Q: What does ωB97X-D3(BJ) give for the gas-phase protolysis Ir(MeCp)(chd) + CH3OH → Ir(CH3O)(chd) + MeCpH (MeCpH: 1-methylcyclopentadiene, chd: 1,3-cyclohexadiene)?
A: The bond length r(Ir–C) (reactant 1, reacting bond) is 2.18 Å, the BO_Mayer(Ir–C) of the reacting bond in reactant 1 is 2.12, the Ir partial charge in the first reactant (Hirshfeld scheme) is 0.15 e, the bond distance d(H–O) (reactant 2, reacting bond) is 0.96 Å and the Mayer bond order of the reacting H-O bond in the second reactant is 0.98.

Q: What does ωB97X-D3(BJ) give for the homogeneous gas-phase protolytic reaction between Ir(CH2CHCH2)(CO)3 and N2H4 producing Ir(NH2NH)(CO)3 and CH3CHCH2?
A: The bond length r(Ir–C) (reactant 1, reacting bond) is 2.13 Å, the BO_Mayer(Ir–C) of the reacting bond in reactant 1 is 1.79, the Ir partial charge in the first reactant (Hirshfeld scheme) is 0.07 e, the bond distance d(H–N) (reactant 2, reacting bond) is 1.02 Å and the Mayer bond order of the reacting H-N bond in the second reactant is 0.99.

Q: What does ωB97X-D3(BJ) give for the transition state of the gas-phase ligand exchange Ir(C2H4)2Cp + AlCl3 → Ir(C2H4)2Cl + AlCpCl2 (singlet channel, step 1 out of 2)?
A: The scissile Ir–C bond distance is 2.16 Å, the Mayer bond order (MBO) of the Ir–C bond cleaved during the reaction is 1.99, the scissile Al–Cl bond distance is 2.16 Å, the Mayer bond order (MBO) of the Al–Cl bond cleaved during the reaction is 0.94, the r_Ir–Cl (bond formed during the reaction) is 2.91 Å and the MBO(Ir–Cl) for the bond formed during the reaction is 0.21.

Task: estimate the ωB97X-D3(BJ) result for gaseous Ir(CO)(PF3)⁻ (singlet, anion of: carbonyl(trifluorophosphine)iridium).
Answer: Ir-C internuclear distance 1.829 Å, Ir-P internuclear distance 2.089 Å and C-Ir-P bond angle 124 °